Simulation summary

Q: What does PBE give for CoIn$_3$ in P4$_2$/mnm, No. 136?
A: The magnetization M is 0.00 μB/atom.

Q: What does PBE give for KLiAlF5 in C2/c?
A: The magnetization M is 0.00 μB/atom.

Q: What does r2SCAN give for NaGdSiS4 in P21/c (remark: the magnetic order is undecided)?
A: The magnetization M is 0.00 μB/atom.

Q: What does r2SCAN give for HfOsSi in P-62m?
A: The magnetization M is 0.00 μB/atom.

Task: estimate the r²SCAN+rVV10 result for KBiZrS$_4$ in Pmma, No. 51.
Answer: magnetization M 0.00 μB/atom

Q: What does PBE give for Cs$_2$Au$_2$SnS$_4$ in Fddd, No. 70?
A: The magnetization M is 0.00 μB/atom.

Q: What does HSEsol give for Cs$_2$SrBr$_2$Cl$_2$ in I4/mmm, No. 139?
A: The magnetization M is 0.00 μB/atom.

Task: estimate the r²SCAN+U result for Li₃FeMoO₅ in #4.
Answer: magnetization M 0.00 μB/atom